Simulation summary

With r2SCAN, we obtain for an O atom (bonded to 3 Ga; 2.22 Å from the defect) at an O vacancy (charge 0; the missing O was bonded to 3 Ga; nearest metals Ga at 1.4 Å, Ga at 1.6 Å, Ga at 2.3 Å, Zn at 3.2 Å and Ga at 3.3 Å) in amorphous Ga-Zn oxide (Ga:Zn = 2:1) (remark: such values missed their lab check; a learned potential made the glass) an electric quadrupole coupling constant C_Q of the O-17 nucleus of 5.89 MHz and a η_Q of 0.76. Calculations on an O atom (bonded to 1 In and 2 Ga; 3.31 Å from the defect) at interstitial H (charge +1; as a hydroxyl; nearest metals Ga at 2.6 Å, In at 2.8 Å, Ga at 2.9 Å, Zn at 3.0 Å and Zn at 3.4 Å) in low-density amorphous structure of InGaZnO4 at 4.75 grams per cubic centimetre with r2SCAN (remark: such values missed their lab check; a learned potential made the glass) yield an electric quadrupole coupling constant C_Q of the O-17 nucleus of 4.10 MHz and a η_Q of 0.15. Calculations on an O atom (bonded to 1 Ga and 2 Zn; 3.14 Å from the defect) at interstitial H (charge +1; as a hydroxyl; nearest metals Ga at 2.4 Å, Zn at 2.5 Å, Zn at 2.5 Å, Zn at 2.6 Å and Zn at 2.8 Å) in amorphous oxide of Ga and Zn in the atomic ratio 1:2 with LAK on r2SCAN geometries (remark: such values missed their lab check; a learned potential made the glass; includes a lasting rearrangement of the glass) yield an electric quadrupole coupling constant C_Q of the O-17 nucleus of 4.33 MHz. Calculations on an O atom (bonded to 1 Ga and 3 Zn at 1.83 to 2.14 Å) in amorphous In-Ga-Zn-O (In:Ga:Zn = 5:1:6) (defect-free, quenched sample 1) with r2SCAN with semicore states (remark: such values missed their lab check; a learned potential made the glass) yield an electric quadrupole coupling constant C_Q of the O-17 nucleus of -2.72 MHz. With r2SCAN, we obtain for an O atom (bonded to 1 In, 1 Ga and 2 Zn; 2.67 Å from the defect) at an O vacancy (charge +2; the missing O was bonded to 2 In and 1 Ga; nearest metals In at 2.2 Å, Ga at 2.7 Å, Zn at 2.7 Å, In at 2.7 Å and Zn at 3.0 Å) in amorphous In-Ga-Zn oxide (In:Ga:Zn = 2:1:1) (remark: such values missed their lab check; a learned potential made the glass) an electric quadrupole coupling constant C_Q of the O-17 nucleus of -1.65 MHz and a η_Q of 0.48. Calculations on an O atom (bonded to 2 In and 2 Zn; 3.04 Å from the defect) at an O vacancy holding two H (charge 0; as two H on metals; the missing O was bonded to 2 In and 2 Ga; nearest metals Ga at 1.7 Å, Ga at 2.2 Å, In at 2.4 Å, In at 2.4 Å and Zn at 3.6 Å) in amorphous In-Ga-Zn-O (In:Ga:Zn = 4:2:3) with HSE06 on r2SCAN geometries (remark: such values missed their lab check; a learned potential made the glass) yield an electric quadrupole coupling constant C_Q of the O-17 nucleus of -1.79 MHz. With HSE06 on r2SCAN geometries, we obtain for an O atom (bonded to 1 In, 1 Ga and 2 Zn at 1.88 to 2.13 Å) in amorphous In-Ga-Zn oxide (In:Ga:Zn = 2:3:1) (defect-free, quenched sample 1) (remark: such values missed their lab check; a learned potential made the glass) an electric quadrupole coupling constant C_Q of the O-17 nucleus of 2.91 MHz. Calculations on an O atom (bonded to 1 In, 1 Ga and 1 Zn; 3.51 Å from the defect) at an O vacancy (charge 0; the missing O was bonded to 1 In, 2 Ga and 1 Zn; nearest metals In at 1.7 Å, Ga at 2.0 Å, Zn at 2.1 Å, Ga at 2.2 Å and In at 3.7 Å) in amorphous In-Ga-Zn-O (In:Ga:Zn = 3:1:2) with LAK on r2SCAN geometries (remark: such values missed their lab check; a learned potential made the glass; it may ionize in a larger cell) yield an electric quadrupole coupling constant C_Q of the O-17 nucleus of 4.52 MHz. With r2SCAN with semicore states, we obtain for an O atom (bonded to 3 Ga and 1 Zn at 1.83 to 2.24 Å) in amorphous Ga-Zn oxide (Ga:Zn = 5:1) (defect-free, quenched sample 1) (remark: such values missed their lab check; a learned potential made the glass; the sign means little, as η is near 1) an electric quadrupole coupling constant C_Q of the O-17 nucleus of 4.04 MHz. Calculations on an O atom (neighbours In at 2.03 Å (which has 5 O), In at 2.09 Å (5 O), In at 2.19 Å (6 O); 2.68 Å from the defect) at an O vacancy (charge +2; the missing O was bonded to 3 In and 1 Ga; nearest metals Ga at 2.1 Å, In at 2.5 Å, In at 2.5 Å, In at 2.6 Å and Zn at 2.8 Å) in amorphous In-Ga-Zn-O (In:Ga:Zn = 4:1:1) with HSE06 on r2SCAN geometries (remark: such values missed their lab check; a learned potential made the glass) yield an electric quadrupole coupling constant C_Q of the O-17 nucleus of 5.53 MHz and a η_Q of 0.62. With r2SCAN, we obtain for an O atom (bonded to 4 Zn; 3.84 Å from the defect) at interstitial H (charge +1; as a hydroxyl; nearest metals Zn at 2.5 Å, Zn at 2.6 Å, Zn at 2.6 Å, Zn at 2.7 Å and Zn at 2.7 Å) in amorphous oxide of In and Zn in the atomic ratio 1:1 (remark: such values missed their lab check; a learned potential made the glass; the structure isn't a minimum in HSE06; includes a lasting rearrangement of the glass) an electric quadrupole coupling constant C_Q of the O-17 nucleus of 0.93 MHz and a η_Q of 0.51. With LAK on r2SCAN geometries, we obtain for an O atom (bonded to 3 In and 1 Ga; 3.99 Å from the defect) at an O vacancy (charge 0; the missing O was bonded to 1 In and 2 Ga; nearest metals Ga at 1.7 Å, Ga at 1.7 Å, In at 2.5 Å, In at 2.9 Å and Ga at 3.2 Å) in amorphous oxide of In and Ga in the atomic ratio 1:1 (remark: such values missed their lab check; a learned potential made the glass) an electric quadrupole coupling constant C_Q of the O-17 nucleus of -1.53 MHz.